DFT results

fluorinated anatase TiO2(101), with 5.2 terminal F and 5.2 bridging F per nm², C atom (bonded to H and 2 C) of intact adsorbed acetylacetone (enol), adsorbate coverage of 0.86 per nm²
functional: r2SCAN+rVV10
remark: a bond of the surface opens
d(C–H): 1.08 Å
shortest C–C bond: 1.36 Å
longest C–C bond: 1.42 Å
height relative to the topmost heavy atom of the surface before adsorption: 1.8 Å

lone Ni adatom at a square-microfaceted A step on Rh(111)
functional: transition-state theory on r2SCAN+rVV10 with PBEsol's prefactor
remark: this method missed its lab check on barriers; the slab's magnetism may be an artefact
hopping rate per path along the step edge, at its foot, at 25 °C: 480 s⁻¹
hopping rate per path along the step edge, at its foot, at 100 °C: 52000 s⁻¹
hopping rate per path along the step edge, at its foot, at 250 °C: 1.1e+07 s⁻¹
hopping rate per path along the step edge, at its foot, at 400 °C: 2.1e+08 s⁻¹

hafnium zirconate [Pc], W–Y complex (W_Hf–Y_Zr), ordered alloy, lowest-energy configuration for each charge state
functional: DD-r2SCAN
remark: the supercell may bias an open shell's anisotropy; not checked against measurements
lowest principal elastic dipole moment at charge -1 and E_F = E_v (positive sign: defect expands the lattice): 2.0 eV
P_2 (principal elastic dipole components ordered P_1 ≤ P_2 ≤ P_3, positive = expansive), q = -1, E_F = E_VBM: 6.7 eV
largest principal value of the elastic dipole tensor in charge state -1 with the Fermi level at the VBM (positive for lattice expansion): 10.4 eV

one Nb dopant at a first-layer Ru lattice site of the Ru(10-10) slab
functional: r2SCAN+rVV10 on rescaled rev-vdW-DF2 geometries
remark: the same calculation in rev-vdW-DF2 missed its lab check on pure metals
substitutional energy of Nb at the Ru site (μ_Nb and μ_Ru from the pure solids): -1.22 eV
seg. energy (ref. like site at depth 4.6 Å, negative favors this site): -0.58 eV

4H-carborundum [P63mc], Ti–C complex (Ti_Si–C_i), 4H polytype, charge -1, spin 1/2, on the quasi-cubic site of Si, about Cs symmetry, nucleus: Si with 4 C at 1.80 to 1.90 Å, 2.62 Å from the atom with the most spin, mean of 2 alike
functional: DD-PBE0 on HSE06 geometries
remark: the isotropic part lacks core polarization
isotropic hyperfine constant a(²⁹Si): -138 MHz
anisotropic HF interaction constant b for ²⁹Si (defined by A∥ = a + 2b): -9.10 MHz

formation of neutral [Pd(C3H2O4)(H2O)2] plus H2O and H⁺ from the [Pd(C3H3O4)(H2O)3]⁺ cation in water, ligand, in any protonation state: malonate
functional: PBE0-D3(BJ)/SMD//B3LYP-D4 with 12 explicit outer waters
remark: the same calculation in ωB97M-V/SMD missed its lab check; the method's mean absolute error on like measurements is 2.2 log units
acidity constant pK_a at 25 °C: -1.2

titanium monoaluminide [P4/mmm], brittle cleavage parallel to the (101) crystallographic plane, L10 phase, interplanar spacing 1.42 Å at the cut, each face terminated by both Ti and Al
functional: r²SCAN
remark: r2SCAN probably overstates the clean faces' magnetism
unrelaxed separation energy at an opening displacement of 1.05 Å: 2.031 J/m²
unrelaxed separation energy at an opening displacement of 1.4 Å: 2.684 J/m²
unrelaxed separation energy at an opening displacement of 1.9 Å: 3.364 J/m²
unrelaxed separation energy at an opening displacement of 2.6 Å: 3.902 J/m²
unrelaxed separation energy at an opening displacement of 3.6 Å: 4.181 J/m²
decohesion energy for complete rigid separation: 4.286 J/m²

the reaction CCHCHCC* → CHCHCC* + C* on Al/Ru-terminated RuAl(110)
functional: rev-vdW-DF2
remark: not checked against measurements
reaction energy with each species adsorbed separately: 0.17 eV

hexagonal lanthanum sesquioxide, Sn replacing La, charge -2, spin 1/2, about C1 symmetry, nucleus: La with 7 O at 2.34 to 3.04 Å, 3.67 Å from the atom with the most spin
functional: DD-PBE0 on HSE06 geometries
remark: this charge is never the stable one; the isotropic part lacks core polarization
¹³⁹La Fermi contact hyperfine coupling: 19.8 MHz
b(¹³⁹La) (A∥ = a_iso + 2b): 4.88 MHz

bare amorphous Al2O3, Si atom (in C4H12NSi; bonded to N and 2 C, and to O of the surface) of reacted SiMe3(NMe2) (split into C4H12NSi (on Al and O) and CH3 (on Al)), coverage 0.90 per nm²
functional: r2SCAN ΔSCF on r2SCAN+rVV10 geometries
remark: not checked against measurements; one small patch, and a learned potential made the glass; other products may be lower
Si 2p3/2 core-level shift relative to Si bonded to N and 3 C in gas-phase SiMe3(NMe2): 1.53 eV
Si 2p3/2 initial-state CLS relative to the Si bonded to N and 3 C in the free SiMe3(NMe2) molecule: 2.21 eV
silicon 2p3/2 shift, final-state (screening) part, relative to Si bonded to N and 3 C in gaseous dimethylaminotrimethylsilane: -0.68 eV

Ce_Zn-doped Zn2SnO4 (P4122) at 12.5% site fraction, 3.1×10²¹ Ce/cm³, neutral impurity under periodic boundary conditions, site surrounded by 4 O, cell held at the undoped r2SCAN lattice, without spin-orbit coupling
functional: HSE06 on r2SCAN geometries
remark: not checked against measurements
relative band velocity at E_F (doped/undoped, with the dopant-array band-folding correction): 1.06
spectral weight retained by the unfolded band at E_F: 87 %
site-projected band weight on Ce (Fermi surface): 2.5 %
host band weight on the substitution site before doping (at the Fermi surface): 3.3 %

Janus 2H MoSSe monolayer (no substrate) with substitutional Cr_Mo
functional: HSE06
remark: such sites, shapes and spins missed their lab check
nearest-neighbour Cr–S distance in charge state +1: 2.33 Å
Bader charge of Cr for the defect in charge state +1: 1.16 e
nearest-neighbour Cr–S distance in charge state 0: 2.34 Å
Bader charge of Cr for the defect in charge state 0: 1.15 e
nearest-neighbour Cr–S distance in charge state -1: 2.31 Å
Bader charge of Cr for the defect in charge state -1: 1.18 e

Cd(OH)(H2O)2–SeH + H2O (aqueous Cd–Se cleavage, CdSe cluster model), hydrolysis in pure water, 3 additional explicit water molecules
functional: PBE0-D3(BJ)/SMD//B3LYP-D4
remark: this method missed its lab check; the change with temperature is unreliable; the metal has fewer neighbors than in many solids, so may react far more easily than its film; the metal may hold too few waters; ωB97M-V's barriers on metals are below measured ones
base-10 logarithm of the per-bond Eyring rate (s⁻¹) in neat water at 80 °C: 3.5
base-10 logarithm of the per-bond Eyring rate (s⁻¹) in neat water at 160 °C: 3.8

O interstitial near the amorphous Al2O3/amorphous In3GaZn2O8 interface, 5.6 Å into amorphous Al2O3 from interface 1, bonded to 1 Al + 1 O at charge 0 and to 3 Al at charge -2, E_F at the VBM of amorphous In3GaZn2O8, relative to O2 molecules
functional: r²SCAN
remark: one site in one model; not checked against measurements
defect formation energy in charge state 0: 0.96 eV
defect formation energy in charge state -2: 3.03 eV

gallium monophosphide, Si–Si complex (Si_Ga–Si_Ga), charge +1, spin 1/2, about C2v symmetry, nucleus: P with 2 Si at 2.30 to 2.31 Å and 2 Ga at 2.42 Å, 2.3 Å from the atom with the most spin
functional: DD-PBE0 on HSE06 geometries
remark: the isotropic part lacks core polarization
isotropic ³¹P hyperfine coupling constant: 698 MHz
b(³¹P) (A∥ = a + 2b): -17.9 MHz

second transition state of the water-only wet etch step breaking the Si-N bond of the silicon nitride cluster Si(NH2)3-NH2, 6 further explicit waters, in pure water, associative path; at this point: Si-N breaks
functional: B3LYP-D4/C-PCM
length of the Si–N bond to the leaving group: 2.624 Å
imaginary-mode frequency ν_i (magnitude): 92 cm⁻¹